DFT results

Compound  Space group  System  Theory  Remark  Surface energy per unit area [J/m2]
orthorhombic HgZn₄STe₄ (100) surface  Imm2  6.4 Å film  HSE06  -  0.3
orthorhombic SrMg₄Ga₂ (100) surface  Cmmm  11.3 Å film  PBEsol  -  0.9
rhombohedral Cr₂Pd₂C (101̄1) surface  R3̄m  9.6 Å film  r2SCAN+rVV10  doubtful: it includes the strain energy of another functional's geometry  1.9
tetragonal VPd₇ (100) surface  I4/mmm  3.9 Å film  PBEsol  -  1.9
tetragonal ScZrTiAl (100) surface  P4/nmm  4.2 Å film  MACE-MPA-0 (machine-learned potential)  -  1.3
tetragonal Mn₂AlSi (110) surface  P4/mmm  4.1 Å film  PBEsol  -  1.9
GaAl2PSb2  Imm2  (100) surface, 8.4 Å film  r²SCAN  -  0.6
Cd5S2Se3  C2  (100) surface, 4.7 Å film  HSE06  -  0.6
rhombohedral SrAu₃ (112̄0) surface  R3̄m  11.7 Å film  r2SCAN+SOC  doubtful: it includes the strain energy of another functional's geometry  0.8
SrCaAu2Zn2  P-3m1  (11-20) surface, 9.0 Å film  r2SCAN+SOC  doubtful: it includes the strain energy of another functional's geometry  0.9
trigonal InAlBP₃ (112̄0) surface  P3m1  3.7 Å film  PET-OMAD-S (machine-learned potential)  -  0.5
tetragonal Rh₅Zn₄Si (101) surface  P4/mmm  5.8 Å film  PBEsol  -  2.3
trigonal MgYNi₂Si₂ (112̄0) surface  P3̄m1  6.0 Å film  r²SCAN  -  1.6
SrAuSbSe3  P21/m  (010) surface, 8.0 Å film  HSE06  doubtful: it includes the strain energy of another functional's geometry  0.1
tetragonal TiTa₄Mo₅ (110) surface  P4/mmm  4.5 Å film  PET-OMAD-S (machine-learned potential)  -  2.7
orthorhombic Ca₂AuGa (010) surface  Amm2  4.1 Å film  HSE06  doubtful: it includes the strain energy of another functional's geometry  0.7